First-principles data

We ran DFT-r2SCAN on CdZnGe$_2$P$_4$ (I-4) and found that its isochoric specific heat at 298 K is 0.394 J/(g K).
We ran DFT-r2SCAN on Na$_3$TaF$_8$ (sodium octafluorotantalate) (C2/c) and found that its isochoric specific heat at 298 K is 0.626 J/(g K).
When RbPd2F5 (Imma) is calculated with DFT-r2SCAN, the isochoric specific heat at 298 K is 0.445 J/(g K).
We ran r2SCAN+rVV10 on Cs2Te5 (Cmcm) and found that its isochoric specific heat at 298 K is 0.191 J/(g K).
When Y2AgAuO4 (P-6m2) is calculated with DFT-r2SCAN, the isochoric specific heat at 298 K is 0.302 J/(g K).
We ran DFT-r2SCAN on the yttrium scandium sulfide YSc$_3$S$_6$ (P2$_1$/m) and found that its isochoric specific heat at 298 K is 0.541 J/(g K).
We ran DFT-r2SCAN on CsPr(SO$_4$)$_2$ (cesium praseodymium sulfate) (Pnna) and found that its isochoric specific heat at 298 K is 0.430 J/(g K).
When Ba2SrCaSe4 (P2/m) is calculated with r2SCAN+rVV10, the isochoric specific heat at 298 K is 0.270 J/(g K).
When the chromium vanadium sulfide Cr$_2$VS$_4$ (Cm) is calculated with DFT-r2SCAN, the isochoric specific heat at 298 K is 0.542 J/(g K).
We ran r2SCAN+rVV10 on Hg$_3$Se$_2$Cl$_2$ (I2$_1$3) and found that its isochoric specific heat at 298 K is 0.204 J/(g K).
We ran r2SCAN+rVV10 on the silver indium gallium telluride Ag$_2$InGaTe$_4$ (I-4) and found that its isochoric specific heat at 298 K is 0.213 J/(g K).
We ran DFT-r2SCAN on the copper indium aluminum sulfide Cu$_2$InAlS$_4$ (I-4) and found that its isochoric specific heat at 298 K is 0.448 J/(g K).
We ran r2SCAN+rVV10 on olivine-type Ca$_2$SnS$_4$ and found that its isochoric specific heat at 298 K is 0.487 J/(g K).
We ran r2SCAN+rVV10 on RbCaBr$_3$ (rubidium calcium bromide) (Pnma) and found that its isochoric specific heat at 298 K is 0.333 J/(g K).
When Ca$_3$MgFe$_2$(CO$_3$)$_6$ (P-1) is calculated with r2SCAN+U, the isochoric specific heat at 298 K is 0.760 J/(g K).
When Ba$_2$CaCu$_2$ZnO$_6$ (P4/mmm) is calculated with DFT-r2SCAN, the isochoric specific heat at 298 K is 0.421 J/(g K).
When BaAlSi$_5$O$_2$N$_7$ (P1) is calculated with DFT-r2SCAN, the isochoric specific heat at 298 K is 0.536 J/(g K).
We ran r2SCAN+rVV10 on CuGaTeSe (Cc) and found that its isochoric specific heat at 298 K is 0.280 J/(g K).
When AgSCN (C2/c) is calculated with DFT-r2SCAN, the isochoric specific heat at 298 K is 0.472 J/(g K).
We ran r2SCAN+rVV10 on Ge2SeS (Pmc21) and found that its isochoric specific heat at 298 K is 0.367 J/(g K).
We ran DFT-r2SCAN on CuNb$_2$O$_6$ (copper niobate) (C2) and found that its isochoric specific heat at 298 K is 0.498 J/(g K).
We ran DFT-r2SCAN on the yttrium zirconium oxide Y$_2$ZrO$_5$ (Pnma) and found that its isochoric specific heat at 298 K is 0.449 J/(g K).
When the rubidium silver antimonide Rb$_2$AgSb (Cmcm) is calculated with r2SCAN+rVV10, the isochoric specific heat at 298 K is 0.245 J/(g K).
When the indium gallium aluminum antimonide InGaAlSb$_3$ (Imm2) is calculated with r2SCAN+rVV10, the isochoric specific heat at 298 K is 0.245 J/(g K).